Computed values

ωB97X gives KYbBr3 (Pm-3m) (-0.75% biaxial strain in the (111) plane) an average volume per atom of 36.1 Å^3/atom.